Formula & Space group & System & Functional & Remark & Result \\
\hline
beta-Si3N4 & P63/m & vacancy of N next to interstitial H, charge -2, on the N site with 3 Si at 1.73 to 1.74 Å & r2SCAN meta-GGA & - & Bader charge on a single Si atom at 1.0 Å from the defect centre 2.50 e; mean QTAIM charge q(Si) of 2 atoms 2.0 Å from the centre of the defect 1.81 e; mean QTAIM charge q(N) of 2 atoms 2.5 Å from the centre of the defect -2.27 e; mean QTAIM charge q(N) of 2 atoms 2.6 Å from the centre of the defect -2.30 e; Bader charge on a single Si atom at 2.9 Å from the defect centre 3.07 e; Bader charge on a single N atom at 3.0 Å from the defect centre -2.24 e \\
alpha-quartz SiO2 & P3221 & Hf on Si's site next to interstitial O, charge 0 & r2SCAN meta-GGA & - & Bader charge on a single Si atom at 2.9 Å from the defect centre 3.22 e; Bader charge on a single O atom at 3.0 Å from the defect centre -1.61 e; Bader charge on a single O atom at 3.4 Å from the defect centre -1.61 e; Bader charge on a single O atom at 3.7 Å from the defect centre -1.61 e; Bader charge on a single Si atom at 3.9 Å from the defect centre 3.23 e; Bader charge on a single Si atom at 4.0 Å from the defect centre 3.22 e \\
pristine (010) facet of Pnma NiSi (smallest lattice constant b) & - & surface Si atom (bonded to 4 Ni and Si, and to N of the adsorbate; 0.2 Å above the adsorbate-free surface's top heavy atom) beside intact adsorbed SiMe3(NMe2), θ = 0.89 nm⁻² & r2SCAN on r2SCAN+rVV10 geometries & the thin slab distorts; the surface is metastable, as it has a lower form & ground-state partial charge on Si from Bader analysis 0.69 e; Q$_{Bader}$ of Si (final state, incl. core-hole charge) -0.04 e \\
unpassivated silicon (100) in the p(2×2) tilted-dimer structure & - & surface Si atom (bonded to H and 3 Si; 0.3 Å below the adsorbate-free surface's top heavy atom) beside reacted HCl (split into Cl (on Si) and H (on Si)), θ = 0.85 nm⁻² & r2SCAN on r2SCAN+rVV10 geometries & other products may be lower & ground-state partial charge on Si from Bader analysis 0.76 e; Q$_{Bader}$ of Si (final state, incl. core-hole charge) -0.69 e \\
Si2N2O & Cmc21 & N on O's site next to a vacancy of O, charge -1, atom: Si with 4 N at 1.62 to 1.77 Å, 1.6 Å from the defect & r2SCAN meta-GGA & - & ground-state q$_{Bader}$(Si) 3.08 e; Δq$_{Bader}$(Si) relative to the pristine bulk -0.05 e \\
clean W(110) & - & Si atom (in H7NSi3; bonded to 3 H and N, and to 2 W of the surface) of reacted trisilylamine (split into H8NSi3 (on W) and H (on W)), θ = 0.88 nm⁻² & r2SCAN on r2SCAN+rVV10 geometries & other products may be lower & ground-state partial charge on Si from Bader analysis 1.97 e; Q$_{Bader}$ of Si (final state, incl. core-hole charge) 1.03 e; change in adsorbate Bader electron population from the ground state to the core-hole state (overestimates electron transfer) 1.05 \\
bare CoSi2(111), ending in a Si-Co-Si trilayer & - & surface Si atom (bonded to 3 Co and Si, and to N of the adsorbate; 0.1 Å above the adsorbate-free surface's top heavy atom) beside reacted SiH2(NEt2)2 (split into C8H21N2Si (on Co and Si) and H (on Co)), coverage 0.91 per nm² & r2SCAN on r2SCAN+rVV10 geometries & other products may be lower & ground-state partial charge on Si from Bader analysis 0.87 e; Q$_{Bader}$ of Si (final state, incl. core-hole charge) 0.00 e \\
Si_Ta in a-Ta$_{50}$C$_{25}$N$_{25}$ & - & arithmetic mean over sites & r2SCAN meta-GGA & a learned potential made the glass & QTAIM charge of Si 1.74 e; atomic volume of Si from Bader analysis 8.6 Å3; on-site magnetic moment of Si 0.0 μ_B; minimum interatomic distance to Si 1.83 Å \\
hydrogen-passivated Si$_{0.5}$Ge$_{0.5}$(100)-2×1 surface (one H on each dimer atom) & - & surface Si atom (bonded to 3 Ge, and to C of the adsorbate; level with the adsorbate-free surface's top heavy atom) beside reacted CH2 (turned into CH3 (with H from the slab, on Si)), θ = 0.82 nm⁻² & r2SCAN on r2SCAN+rVV10 geometries & one random arrangement of the alloy; other products may be lower & ground-state partial charge on Si from Bader analysis 1.07 e; Q$_{Bader}$ of Si (final state, incl. core-hole charge) 0.01 e \\
amorphous InGaZnO4 with 6.9 OH per nm² & - & Si atom (in a molecule with no bond to the surface; bonded to N and 3 C) of intact adsorbed SiMe3(NMe2), coverage 0.86 per nm² & r2SCAN on r2SCAN+rVV10 geometries & one small patch, and a learned potential made the glass; the surface is metastable, as it has a lower form & ground-state partial charge on Si from Bader analysis 2.85 e; Q$_{Bader}$ of Si (final state, incl. core-hole charge) 2.10 e; change in adsorbate Bader electron population from the ground state to the core-hole state (overestimates electron transfer) 0.09 \\
4H-SiC & P63mc & interstitial O next to interstitial O, 4H polytype, charge 0, on the C site with 4 Si at 1.88 to 1.90 Å & r2SCAN meta-GGA & - & mean QTAIM charge q(Si) of 2 atoms 3.0 Å from the centre of the defect 2.74 e; mean QTAIM charge q(C) of 2 atoms 3.0 Å from the centre of the defect -2.69 e; mean QTAIM charge q(C) of 2 atoms 3.1 Å from the centre of the defect -2.71 e; mean QTAIM charge q(C) of 2 atoms 3.5 Å from the centre of the defect -2.75 e; Bader charge on a single C atom at 3.8 Å from the defect centre -2.72 e \\